Formula	Space group	Functional	Result
Hf2FeNi9	P4/mmm, no. 123	DFT-HSE06	calculated band gap 0.00 eV
BaIr2Ga5	Immm	DFT-r2SCAN	lattice constant a 4.221 Å; lattice constant b 7.174 Å; lattice constant c 10.86 Å; density 8.792 g/cm³; mean distance to the nearest neighbour 2.575 Å; shortest distance from Ba to its first shell of neighbours 3.579 Å